DFT results

Task: estimate the optB88-vdW result for Rb2NaRhBr6 in No. 164.
Answer: calculated band-gap energy 1.28 eV

Task: estimate the r2SCANh result for Zn2SnGePAs3 in No. 1.
Answer: V/N 23.1 Å^3/atom